{"compound": "rhombohedral Li8NpS6", "space_group": "R-3, rhombohedral", "method": "r2SCAN meta-GGA", "volume [Å³/atom]": 17.3}
{"compound": "monoclinic RbKCo2Se4", "space_group": "C2, monoclinic", "method": "r2SCAN+rVV10", "volume [Å³/atom]": 26.9}
{"compound": "triclinic CuZnP2O7", "space_group": "P-1, triclinic", "method": "r2SCAN+U", "volume [Å³/atom]": 11.2}
{"compound": "orthorhombic Pd6Si", "space_group": "Cmcm, orthorhombic", "method": "r2SCAN meta-GGA", "volume [Å³/atom]": 14.8}